At the r2SCAN+rVV10 level, the short-circuited TiN(111)/wz-Al0.67Sc0.33N(0001)/TiN(111) heterostructure with each electrode terminated by its Ti plane (8 cation planes thick, ordered alloy with zigzag chains of the rarer cation, rock-salt TiN strained to fit the film, abrupt single-domain model, polarized from bottom to top, with one added N atom in the layer of cation plane 4 from the bottom, one per 55 Å², neutral cell, planes counted from the interface that the polarization points away from) (remark: not checked against measurements; the electrode is strained by up to 5.6%) shows a shift of the local bands in cation layer 7 caused by the defect, measured from the Fermi energy of 0.29 eV and a shift of the local bands in cation layer 8 caused by the defect, measured from the Fermi energy of 0.13 eV.

According to r2SCAN+rVV10, a ferroelectric o-phase (Pca21) Hf0.5Zr0.5O2 (001) layer between two grounded Mo (110) contacts (N = 8 cation planes, ordered solid solution, bcc Mo coherently strained to the film, abrupt single-domain slab, polarization measured from cubic Fm-3m fluorite, P along bottom→top, one O atom inserted between cation planes 1 and 2 from the bottom, one O per 79 Å² in-plane, neutral cell, planes indexed from the interface the polarization points away from) (remark: not checked against measurements; the defect may be spread over several sites) has a shift of the local bands in cation layer 7 caused by the defect, measured from the Fermi energy of 0.13 eV and a shift of the local bands in cation layer 8 caused by the defect, measured from the Fermi energy of 0.02 eV.